Compound  Space group  System  Theory  Remark  Result
orthorhombic La3PSe2  #71  -  r²SCAN+SOC  -  volume 28.3 Å³/atom
(101)-oriented tetragonal PdRh2La2 surface  #127  5.1 Å thick  r²SCAN+SOC  doubtful: it includes the strain energy of another functional's geometry  surface energy 1.06 J/m2